Calculated properties

Q: What does r2SCAN+rVV10 shifted to the HSE06 gap give for RhSe6Cl3 [R-3c]?
A: The calculated absorption threshold measured from the band-gap energy is 0.14 eV, the direct absorption edge (α = 10 μm⁻¹) is 2.85 eV, the coefficient of direct absorption for 589 nm light is 0.00 per μm and the η_max of an ideal 0.5 μm thick solar cell (direct transitions only) is 7.4 %.

Task: estimate the r2SCAN+U+rVV10 shifted to the HSE06 gap result for Rb2MoI5Br [Fmm2].
Answer: calculated absorption threshold measured from the band-gap energy 0.00 eV, direct absorption edge (α = 10 μm⁻¹) 0.44 eV, coefficient of direct absorption for 589 nm light 2.3 per μm and η_max of an ideal 0.5 μm thick solar cell (direct transitions only) 0.9 %

Q: What does r2SCAN+U shifted to the HSE06 gap give for FeNpO4 [P21/c]?
A: The calculated absorption threshold measured from the band-gap energy is 0.06 eV, the direct absorption edge (α = 10 μm⁻¹) is 2.39 eV, the coefficient of direct absorption for 589 nm light is 2.9 per μm and the η_max of an ideal 0.5 μm thick solar cell (direct transitions only) is 31.5 %.

Task: estimate the r2SCAN+rVV10 shifted to the HSE06 gap result for RbTlO [C2/m].
Answer: calculated absorption threshold measured from the band-gap energy 0.66 eV, direct absorption edge (α = 10 μm⁻¹) 3.30 eV, coefficient of direct absorption for 589 nm light 0.00 per μm and η_max of an ideal 0.5 μm thick solar cell (direct transitions only) 7.1 %

Task: estimate the r2SCAN shifted to the HSE06 gap + SOC result for SrCa5Te6 [C2/m].
Answer: calculated absorption threshold measured from the band-gap energy 1.06 eV, direct absorption edge (α = 10 μm⁻¹) 3.35 eV, coefficient of direct absorption for 589 nm light 0.00 per μm and η_max of an ideal 0.5 μm thick solar cell (direct transitions only) 2.4 %

Q: What does r2SCAN shifted to the HSE06 gap give for AuIrSe2 [R-3m]?
A: The calculated absorption threshold measured from the band-gap energy is 0.61 eV, the direct absorption edge (α = 10 μm⁻¹) is 2.29 eV, the coefficient of direct absorption for 589 nm light is 0.00 per μm and the η_max of an ideal 0.5 μm thick solar cell (direct transitions only) is 12.9 %.

Task: estimate the r2SCAN+rVV10 shifted to the HSE06 gap result for GaPoBr [Pnnm].
Answer: calculated absorption threshold measured from the band-gap energy 0.04 eV, direct absorption edge (α = 10 μm⁻¹) 2.85 eV, coefficient of direct absorption for 589 nm light 1.2 per μm and η_max of an ideal 0.5 μm thick solar cell (direct transitions only) 19.9 %

Task: estimate the r2SCAN shifted to the HSE06 gap result for BaLaMgRuO6 [I-4].
Answer: calculated absorption threshold measured from the band-gap energy 0.30 eV, direct absorption edge (α = 10 μm⁻¹) 2.99 eV, coefficient of direct absorption for 589 nm light 0.00 per μm and η_max of an ideal 0.5 μm thick solar cell (direct transitions only) 7.0 %

Task: estimate the r2SCAN+U+rVV10 shifted to the HSE06 gap result for MnPtCl6 [C2].
Answer: calculated absorption threshold measured from the band-gap energy 0.32 eV, direct absorption edge (α = 10 μm⁻¹) 3.06 eV, coefficient of direct absorption for 589 nm light 0.00 per μm and η_max of an ideal 0.5 μm thick solar cell (direct transitions only) 5.3 %

Task: estimate the r2SCAN+rVV10 shifted to the HSE06 gap result for Rb3Bi2NpSe6 [C2/m].
Answer: calculated absorption threshold measured from the band-gap energy 0.48 eV, direct absorption edge (α = 10 μm⁻¹) 3.68 eV, coefficient of direct absorption for 589 nm light 0.00 per μm and η_max of an ideal 0.5 μm thick solar cell (direct transitions only) 9.9 %

Q: What does r2SCAN+rVV10 shifted to the HSE06 gap give for ordered Sr3Sb1.5P0.5 [P21/c]?
A: The calculated absorption threshold measured from the band-gap energy is 0.19 eV, the direct absorption edge (α = 10 μm⁻¹) is 2.03 eV, the coefficient of direct absorption for 589 nm light is 14 per μm and the η_max of an ideal 0.5 μm thick solar cell (direct transitions only) is 27.1 %.

Task: estimate the r2SCAN+rVV10 shifted to the HSE06 gap result for Rb2PbO2 [P-1].
Answer: calculated absorption threshold measured from the band-gap energy 0.46 eV, direct absorption edge (α = 10 μm⁻¹) 3.49 eV, coefficient of direct absorption for 589 nm light 0.00 per μm and η_max of an ideal 0.5 μm thick solar cell (direct transitions only) 3.1 %